Calculated properties

BLYP predicts that VRu3 in P63/mmc has a density of states within about 0.2 eV of the Fermi level of 1.362 states/eV per atom.

PBEsol gives CoFe3N4 in P-43m, No. 215 a density of states within about 0.2 eV of the Fermi level of 0.523 states/eV per atom.

r2SCAN gives Mo2Ru2Nb3 in R-3m, No. 166 a density of states within about 0.2 eV of the Fermi level of 0.866 states/eV per atom, a shear modulus (Hill average) of 96.85 GPa, a Young's modulus (Hill average) of 256.0 GPa, an elastic constant C11 of 365.9 GPa, an elastic constant C12 of 177.6 GPa and an elastic constant C13 of 178.7 GPa.

PBEsol predicts that WVGe4 in C2/m, No. 12 (-1.6% biaxial strain in the (100) plane) has a density of states within about 0.2 eV of the Fermi level of 0.367 states/eV per atom, an energy relative to the unstrained cell of 9.199 meV/atom and a mean in-plane stress, positive in tension of -6.350 GPa.

vdW-DF3-opt2 gives ordered Mo1.5W1.5Si in R32, No. 155 (+1% biaxial strain in the (0001) plane) a density of states within about 0.2 eV of the Fermi level of 0.469 states/eV per atom.

AM05 predicts that CuCo3W2 in R-3m, No. 166 has a density of states within about 0.2 eV of the Fermi level of 1.551 states/eV per atom, a spin polarisation near the Fermi level of -32.08 % and a largest spin moment on one atom of 0.784 μB.

r2SCAN+rVV10 predicts that Hg2MgTe3 in P-3m1, No. 164 (on the lattice of CdHg2Te3) has a density of states within about 0.2 eV of the Fermi level of 0.509 states/eV per atom.

optB88-vdW gives Ga4Co2Sc in R-3m, No. 166 a density of states within about 0.2 eV of the Fermi level of 0.595 states/eV per atom.

rev-vdW-DF2 gives WZr8 in I4/mmm, No. 139 a density of states within about 0.2 eV of the Fermi level of 1.494 states/eV per atom.

HSE06 predicts that Ni7Rh in Fm-3m, No. 225 has a density of states within about 0.2 eV of the Fermi level of 0.382 states/eV per atom, a spin polarisation near the Fermi level of -43.81 % and a largest spin moment on one atom of 1.140 μB.

r2SCAN predicts that ordered Zr0.5Ti0.5SnSe in P4mm, No. 99 (at 1 GPa) has a density of states within about 0.2 eV of the Fermi level of 0.369 states/eV per atom.

vdW-DF3-opt1 predicts that LiCu2Au in I-4m2, No. 119 (+0.8% biaxial strain in the (110) plane) has a density of states within about 0.2 eV of the Fermi level of 0.259 states/eV per atom, a mean Fermi velocity of 9.858 10⁵ m/s, an energy relative to the unstrained cell of 0.602 meV/atom and a mean in-plane stress, positive in tension of 1.622 GPa.

LDA gives Pt6Hf2C in Fm-3m, No. 225 (on the lattice of Hf2Rh6C) a density of states within about 0.2 eV of the Fermi level of 0.707 states/eV per atom.

MS0 predicts that ZnNaRb2F6 in Fm-3m, No. 225 has a density of states within about 0.2 eV of the Fermi level of 0.859 states/eV per atom.

LDA predicts that Pd3GeSe5 in R3 has a density of states within about 0.2 eV of the Fermi level of 0.384 states/eV per atom.

r2SCAN+D3(BJ) predicts that IrSi in P21/c, No. 14 has a density of states within about 0.2 eV of the Fermi level of 0.091 states/eV per atom.

HSE06+D3(BJ) gives Sn2NbS6 in C2/m, No. 12 (+3% uniaxial strain along [001]) a density of states within about 0.2 eV of the Fermi level of 0.107 states/eV per atom.

PBEsol gives Pt2RhAg5 in P3m1, No. 156 (on the lattice of Fe5RhPt2) a density of states within about 0.2 eV of the Fermi level of 0.599 states/eV per atom.

LDA (VWN) predicts that AlNi2Cr in Fm-3m, No. 225 has a density of states within about 0.2 eV of the Fermi level of 0.969 states/eV per atom, a mean Fermi velocity of 2.112 10⁵ m/s, a spin polarisation near the Fermi level of 13.58 % and a largest spin moment on one atom of 2.315 μB.

rev-vdW-DF2 predicts that CdCu2ZnO4 in Pmmm has a density of states within about 0.2 eV of the Fermi level of 0.385 states/eV per atom.

AM05 gives NiPtCoRu3 in P4mm, No. 99 (on the lattice of Fe3CoPtNi) a density of states within about 0.2 eV of the Fermi level of 1.213 states/eV per atom, a spin polarisation near the Fermi level of -6.97 % and a largest spin moment on one atom of 0.924 μB.

r2SCAN+SOC predicts that CuAuSn in I4/mmm (+1% biaxial strain in the (001) plane) has a density of states within about 0.2 eV of the Fermi level of 0.289 states/eV per atom, an energy relative to the unstrained cell of 1.317 meV/atom and a mean in-plane stress, positive in tension of 1.065 GPa.

PBEsol predicts that Ni3PtGe2 in P4mm, No. 99 has a density of states within about 0.2 eV of the Fermi level of 0.236 states/eV per atom.

HISS predicts that Zn4Au5Ge in P4/mmm, No. 123 has a density of states within about 0.2 eV of the Fermi level of 0.185 states/eV per atom.